α-Al2O3, calcium-calcium pair (Ca(Al)–Ca(Al)), lowest-energy structure taken separately for each charge / DFT-r2SCAN (remark: the pair may not be bound; not checked against measurements) / P_min (q = -2, EF at VBM), lowest principal value of the elastic dipole tensor Pij (P > 0 for expansion) 17.7 eV / intermediate principal value of the force dipole tensor (elastic dipole, positive for dilation of the crystal) in the -2 charge state, EF at the valence band top 50.9 eV / largest principal value of the elastic dipole tensor in charge state -2 with the Fermi level at the VBM (positive for lattice expansion) 54.0 eV
wurtzite GaN, manganese-calcium pair (Mn(Ga)–Ca(Ga)), lowest-energy structure taken separately for each charge / DFT-HSE06 (remark: not checked against measurements) / lowest principal value of the force dipole tensor at defect charge q = 0 (positive when it dilates the crystal) 7.1 eV / second-largest principal component of the elastic dipole tensor for charge state 0 (positive if the defect expands the lattice) 12.8 eV / largest principal value of the elastic dipole tensor in charge state 0 (positive for lattice expansion) 16.9 eV
4H-SiC [P63mc], Ga on Si's site next to Mg on Si's site, in its lowest form at each charge / DFT-r2SCAN (remark: the pair may not be bound; not checked against measurements) / P_min (q = -2, EF at VBM), lowest principal value of the elastic dipole tensor Pij (P > 0 for expansion) 14.3 eV / intermediate principal value of the force dipole tensor (elastic dipole, positive for dilation of the crystal) in the -2 charge state, EF at the valence band top 18.0 eV / largest principal value of the elastic dipole tensor in charge state -2 with the Fermi level at the VBM (positive for lattice expansion) 19.7 eV
bixbyite In2O3 [Ia-3], tin-nitrogen pair (Sn(In)–N(O)), lowest-energy structure taken separately for each charge / DFT-HSE06 (remark: not checked against measurements) / lowest principal value of the force dipole tensor at defect charge q = 0 (positive when it dilates the crystal) -0.8 eV / second-largest principal component of the elastic dipole tensor for charge state 0 (positive if the defect expands the lattice) -0.7 eV / largest principal value of the elastic dipole tensor in charge state 0 (positive for lattice expansion) 0.5 eV
monoclinic HfO2, aluminum-aluminum pair (Al(Hf)–Al(Hf)), lowest-energy structure taken separately for each charge / DD-r²SCAN (remark: not checked against measurements) / P_min (q = -2, EF at VBM), lowest principal value of the elastic dipole tensor Pij (P > 0 for expansion) -23.2 eV / intermediate principal value of the force dipole tensor (elastic dipole, positive for dilation of the crystal) in the -2 charge state, EF at the valence band top -4.6 eV / largest principal value of the elastic dipole tensor in charge state -2 with the Fermi level at the VBM (positive for lattice expansion) -1.5 eV
HfSiO4 [I41/amd], interstitial Pt, in the lowest form on its migration path / DFT-r2SCAN (remark: not checked against measurements) / P_min (q = +2, EF at VBM), lowest principal value of the elastic dipole tensor Pij (P > 0 for expansion) 9.5 eV / intermediate principal value of the force dipole tensor (elastic dipole, positive for dilation of the crystal) in the +2 charge state, EF at the valence band top 19.5 eV / largest principal value of the elastic dipole tensor in charge state +2 with the Fermi level at the VBM (positive for lattice expansion) 25.2 eV
diamond cubic Si, nickel-sulfur pair (Ni(i)–S(Si)), lowest-energy structure taken separately for each charge / DFT-HSE06 / lowest principal value of the force dipole tensor at defect charge q = 0 (positive when it dilates the crystal) -4.5 eV / second-largest principal component of the elastic dipole tensor for charge state 0 (positive if the defect expands the lattice) -4.2 eV / largest principal value of the elastic dipole tensor in charge state 0 (positive for lattice expansion) 14.1 eV
zinc-blende GaAs, zinc-arsenic pair (Zn(Ga)–As(Ga)), lowest-energy structure taken separately for each charge / DD-r²SCAN / P_min (q = -1, EF at VBM), lowest principal value of the elastic dipole tensor Pij (P > 0 for expansion) 1.9 eV / intermediate principal value of the force dipole tensor (elastic dipole, positive for dilation of the crystal) in the -1 charge state, EF at the valence band top 5.8 eV / largest principal value of the elastic dipole tensor in charge state -1 with the Fermi level at the VBM (positive for lattice expansion) 6.3 eV
alpha-Ti [P6_3/mmc], vacancy-platinum pair (v(Ti)–Pt(Ti)), in the lowest-lying minimum on its diffusion path / DFT-r2SCAN (remark: a rival form or path lies close; the same calculation in PBEsol missed its lab check) / lowest principal elastic dipole moment (positive sign: defect expands the lattice) -10.4 eV / second-largest principal component of the elastic dipole tensor (positive if the defect expands the lattice) -8.0 eV / highest principal component of the elastic dipole tensor, P_max (positive for expansion of the host) -5.0 eV
quartz (SiO2) [P3_221], sulfur-gallium pair (S(O)–Ga(Si)), lowest-energy structure taken separately for each charge / DFT-HSE06 (remark: the supercell may bias an open shell's anisotropy; not checked against measurements) / lowest principal value of the force dipole tensor at defect charge q = 0 (positive when it dilates the crystal) 1.1 eV / second-largest principal component of the elastic dipole tensor for charge state 0 (positive if the defect expands the lattice) 3.7 eV / largest principal value of the elastic dipole tensor in charge state 0 (positive for lattice expansion) 8.9 eV
CaF2 [Fm-3m], interstitial F next to interstitial F, in its lowest form at each charge / HSEsol (remark: the spin is unsure; the supercell may bias an open shell's anisotropy; not checked against measurements) / P_min (q = +1, EF at VBM), lowest principal value of the elastic dipole tensor Pij (P > 0 for expansion) 9.3 eV / intermediate principal value of the force dipole tensor (elastic dipole, positive for dilation of the crystal) in the +1 charge state, EF at the valence band top 11.2 eV / largest principal value of the elastic dipole tensor in charge state +1 with the Fermi level at the VBM (positive for lattice expansion) 11.6 eV
MgO [Fm-3m], sodium-nitrogen pair (Na(Mg)–N(O)), lowest-energy structure taken separately for each charge / DFT-HSE06 (remark: the supercell may bias an open shell's anisotropy; not checked against measurements) / P_min (q = +3, EF at VBM), lowest principal value of the elastic dipole tensor Pij (P > 0 for expansion) 19.4 eV / intermediate principal value of the force dipole tensor (elastic dipole, positive for dilation of the crystal) in the +3 charge state, EF at the valence band top 25.1 eV / largest principal value of the elastic dipole tensor in charge state +3 with the Fermi level at the VBM (positive for lattice expansion) 35.3 eV
cubic Y2O3 [Ia-3], Hf on Y's site next to Si on Y's site, in its lowest form at each charge / DFT-r2SCAN (remark: the pair may not be bound; not checked against measurements) / P_min (q = +2, EF at VBM), lowest principal value of the elastic dipole tensor Pij (P > 0 for expansion) -21.3 eV / intermediate principal value of the force dipole tensor (elastic dipole, positive for dilation of the crystal) in the +2 charge state, EF at the valence band top -19.4 eV / largest principal value of the elastic dipole tensor in charge state +2 with the Fermi level at the VBM (positive for lattice expansion) -14.3 eV
monoclinic ZrO2 [P2_1/c], nitrogen-germanium pair (N(O)–Ge(Zr)), lowest-energy structure taken separately for each charge / DFT-r2SCAN (remark: not checked against measurements) / P_min (q = +3, EF at VBM), lowest principal value of the elastic dipole tensor Pij (P > 0 for expansion) -2.6 eV / intermediate principal value of the force dipole tensor (elastic dipole, positive for dilation of the crystal) in the +3 charge state, EF at the valence band top 3.6 eV / largest principal value of the elastic dipole tensor in charge state +3 with the Fermi level at the VBM (positive for lattice expansion) 6.7 eV
wurtzite AlN, sulfur-lithium pair (S(N)–Li(Al)), lowest-energy structure taken separately for each charge / DFT-r2SCAN (remark: not checked against measurements) / P_min (q = +1, EF at VBM), lowest principal value of the elastic dipole tensor Pij (P > 0 for expansion) 15.5 eV / intermediate principal value of the force dipole tensor (elastic dipole, positive for dilation of the crystal) in the +1 charge state, EF at the valence band top 16.2 eV / largest principal value of the elastic dipole tensor in charge state +1 with the Fermi level at the VBM (positive for lattice expansion) 19.9 eV
B4 ZnO, lithium-indium pair (Li(Zn)–In(Zn)), lowest-energy structure taken separately for each charge / DD-r²SCAN (remark: not checked against measurements) / lowest principal value of the force dipole tensor at defect charge q = 0 (positive when it dilates the crystal) 1.5 eV / second-largest principal component of the elastic dipole tensor for charge state 0 (positive if the defect expands the lattice) 3.9 eV / largest principal value of the elastic dipole tensor in charge state 0 (positive for lattice expansion) 4.2 eV
hexagonal GeO2, sulfur at the oxygen position (S(O)), lowest-energy structure taken separately for each charge / DFT-HSE06 (remark: not checked against measurements) / lowest principal value of the force dipole tensor at defect charge q = 0 (positive when it dilates the crystal) 1.9 eV / second-largest principal component of the elastic dipole tensor for charge state 0 (positive if the defect expands the lattice) 2.9 eV / largest principal value of the elastic dipole tensor in charge state 0 (positive for lattice expansion) 7.6 eV
zinc-blende InP [F-43m], oxygen-cadmium pair (O(P)–Cd(In)), lowest-energy structure taken separately for each charge / DD-r²SCAN / lowest principal value of the force dipole tensor at defect charge q = 0 (positive when it dilates the crystal) -8.4 eV / second-largest principal component of the elastic dipole tensor for charge state 0 (positive if the defect expands the lattice) -8.4 eV / largest principal value of the elastic dipole tensor in charge state 0 (positive for lattice expansion) -3.6 eV
rhombohedral AlLaO3 [R-3c], scandium at the aluminum position (Sc(Al)), lowest-energy structure taken separately for each charge / DD-r²SCAN (remark: rough, as the host's stress is far from linear; not checked against measurements) / lowest principal value of the force dipole tensor at defect charge q = 0 (positive when it dilates the crystal) 15.1 eV / second-largest principal component of the elastic dipole tensor for charge state 0 (positive if the defect expands the lattice) 17.4 eV / largest principal value of the elastic dipole tensor in charge state 0 (positive for lattice expansion) 17.4 eV
BN [F-43m], iron interstitial (Fe(i)), in the lowest-lying minimum on its diffusion path / DFT-r2SCAN (remark: a rival form or path lies close; not checked against measurements) / lowest principal value of the force dipole tensor at defect charge q = 0 (positive when it dilates the crystal) 25.3 eV / second-largest principal component of the elastic dipole tensor for charge state 0 (positive if the defect expands the lattice) 48.1 eV / largest principal value of the elastic dipole tensor in charge state 0 (positive for lattice expansion) 48.1 eV
ZrSiO4 [I41/amd], La on Zr's site next to N on O's site, in its lowest form at each charge / DFT-r2SCAN (remark: the spin is unsure; the supercell may bias an open shell's anisotropy; not checked against measurements) / lowest principal value of the force dipole tensor at defect charge q = 0 (positive when it dilates the crystal) 25.1 eV / second-largest principal component of the elastic dipole tensor for charge state 0 (positive if the defect expands the lattice) 26.7 eV / largest principal value of the elastic dipole tensor in charge state 0 (positive for lattice expansion) 30.5 eV
ZrHfO4 [Pc], tungsten-scandium pair (W(Hf)–Sc(Hf)), ordered alloy, ground-state structure in each charge state / DFT-HSE06 (remark: the supercell may bias an open shell's anisotropy; not checked against measurements) / lowest principal value of the force dipole tensor at defect charge q = 0 (positive when it dilates the crystal) -7.5 eV / second-largest principal component of the elastic dipole tensor for charge state 0 (positive if the defect expands the lattice) -5.4 eV / largest principal value of the elastic dipole tensor in charge state 0 (positive for lattice expansion) -3.4 eV
β-Si3N4, titanium-boron pair (Ti(Si)–B(Si)), lowest-energy structure taken separately for each charge / DFT-r2SCAN (remark: the supercell may bias an open shell's anisotropy; not checked against measurements) / lowest principal value of the force dipole tensor at defect charge q = 0 (positive when it dilates the crystal) -2.9 eV / second-largest principal component of the elastic dipole tensor for charge state 0 (positive if the defect expands the lattice) -2.9 eV / largest principal value of the elastic dipole tensor in charge state 0 (positive for lattice expansion) 4.8 eV
3C-GaP, vacancy-cadmium pair (v(Ga)–Cd(Ga)), lowest-energy structure taken separately for each charge / DFT-HSE06 (remark: not checked against measurements) / P_min (q = -2, EF at VBM), lowest principal value of the elastic dipole tensor Pij (P > 0 for expansion) -21.7 eV / intermediate principal value of the force dipole tensor (elastic dipole, positive for dilation of the crystal) in the -2 charge state, EF at the valence band top 0.6 eV / largest principal value of the elastic dipole tensor in charge state -2 with the Fermi level at the VBM (positive for lattice expansion) 2.0 eV
β-Ga2O3 [C2/m], Hf on Ga's site next to Li on Ga's site, in its lowest form at each charge / DFT-HSE06 (remark: the supercell may bias an open shell's anisotropy; not checked against measurements) / P_min (q = +1, EF at VBM), lowest principal value of the elastic dipole tensor Pij (P > 0 for expansion) 9.3 eV / intermediate principal value of the force dipole tensor (elastic dipole, positive for dilation of the crystal) in the +1 charge state, EF at the valence band top 11.9 eV / largest principal value of the elastic dipole tensor in charge state +1 with the Fermi level at the VBM (positive for lattice expansion) 13.2 eV
CuAu-type GaInAs2, tantalum at the gallium position (Ta(Ga)), ordered alloy, ground-state structure in each charge state / DFT-HSE06 (remark: not checked against measurements) / P_min (q = +1, EF at VBM), lowest principal value of the elastic dipole tensor Pij (P > 0 for expansion) 0.1 eV / intermediate principal value of the force dipole tensor (elastic dipole, positive for dilation of the crystal) in the +1 charge state, EF at the valence band top 4.6 eV / largest principal value of the elastic dipole tensor in charge state +1 with the Fermi level at the VBM (positive for lattice expansion) 4.6 eV